{"formula": "orthorhombic Sc2Ni3Ga5", "sg": "Cmc21", "case": "(001) facet, without spin polarization", "xc": "DFT-r2SCAN", "surface energy [J/m2]": 1.52}
{"formula": "orthorhombic MnCoAl5", "sg": "Cmcm", "xc": "DFT-r2SCAN", "calculated band gap [eV]": 0.00}
{"formula": "Li5Mn6O12", "sg": "P1", "xc": "DFT-HSE06", "largest atomic moment [μB]": 3.27, "magnetisation [T]": 0.00, "lead of parallel spins over the best other order [meV per magnetic atom]": -50}
{"formula": "cubic ZrMo7", "sg": "Im-3m", "xc": "DFT-r2SCAN", "net moment [μB/atom]": 0.00}